Computed values

LiNbO3-type zinc metastannate (No. 161) | hybrid DFT (HSE06) | theoretical direct band gap 3.15 eV; vs experiment: band gap = 3.4 eV